DFT results

CeO [Fm-3m] was studied in r2SCAN meta-GGA, where its net moment equals 0.00 μB/atom.